Calculated properties

Au3Ca5 [I4/mcm], (101) surface plane, top layer Ca, then Ca and Au by r2SCAN meta-GGA -> vacuum work function 2.7 eV
BHf3In [Pm-3m], (111) surface plane, top layer Hf3In, then B by r2SCAN meta-GGA -> vacuum work function 4.2 eV
Au2MgScSi2 [P-6m2], (10-11) surface plane, top layer half a layer of Au, then Si by r2SCAN meta-GGA -> vacuum work function 4.2 eV
RuSi2 [Cmce], (001) surface, ending in Ru over 2 Si by r2SCAN meta-GGA -> vacuum work function 4.9 eV
CaCuIn2 [Cmcm], (001) surface plane, top layer half a layer of In, then CaCu by r2SCAN meta-GGA -> vacuum work function 4.0 eV
Bi3O7Ti [C2221], (110) surface plane, top layer half a layer of O, then O and O by r2SCAN meta-GGA -> vacuum work function 5.2 eV
Mg2PdSr [Cmcm], (001) surface plane, top layer Mg, then SrPd by r2SCAN meta-GGA -> vacuum work function 3.3 eV
NdAgPb [P63mc], (0001) surface, ending in Nd over Pb by r2SCAN meta-GGA -> vacuum work function 2.9 eV
Hf3P2 [Pnma], (100) surface, ending in Hf over P by r2SCAN meta-GGA -> vacuum work function 4.0 eV
Pd3Ag2S [P4132], (110) surface, ending in half a plane of Pd2S2 over Pd by r2SCAN meta-GGA -> vacuum work function 5.0 eV
InNb5Ta4 [P4/mmm], (001) surface plane, top layer In, then Nb by r2SCAN meta-GGA -> vacuum work function 3.8 eV
NbFeGe [Amm2], (011) surface, ending in Fe over Ge by r2SCAN meta-GGA -> vacuum work function 4.3 eV
PdTe2Y6 [Pnma], (101) surface plane, top layer Y, then Y and Y by r²SCAN+rVV10 -> vacuum work function 3.4 eV
C2Hf3N [Immm], (011) surface plane, top layer half a layer of N, then Hf by r2SCAN meta-GGA -> vacuum work function 3.6 eV
Ni2TiIn [Fm-3m], (100) surface, ending in half a plane of Ni over TiIn by r2SCAN meta-GGA -> vacuum work function 4.3 eV
Mn2Sb3Te [Pm], (100) surface plane, top layer half a layer of Mn, then Te by r2SCAN meta-GGA -> vacuum work function 5.0 eV
HLi4Si2 [Cmmm], (010) surface plane, top layer Li2H, then Li by r2SCAN meta-GGA -> vacuum work function 2.1 eV
fluorite-type Ga2Pt, (110) surface plane, top layer half a layer of Ga2Pt, then Ga2Pt by r2SCAN meta-GGA -> vacuum work function 4.5 eV
yttrium nickel borocarbide [I4/mmm], (101) surface plane, top layer half a layer of Y, then Ni by r2SCAN meta-GGA -> vacuum work function 2.5 eV
Y2RuZn4 [P4/nmm], (001) surface, ending in Y over 4 Zn by r2SCAN meta-GGA -> vacuum work function 3.9 eV
NdPt5 [P6/mmm], (10-10) surface plane, top layer half a layer of NdPt, then Pt by r2SCAN meta-GGA -> vacuum work function 3.4 eV
V12CrSi3 [Pmmm], (001) surface, ending in half a plane of V over V2Si and V by r2SCAN meta-GGA -> vacuum work function 3.8 eV
ZrMn6Sn6 [P6/mmm], (0001) surface, ending in half a plane of Sn over Sn by r2SCAN meta-GGA -> vacuum work function 4.6 eV
α-PdSn2, (116) surface plane, top layer Sn, then 2 Sn by r2SCAN meta-GGA -> vacuum work function 4.4 eV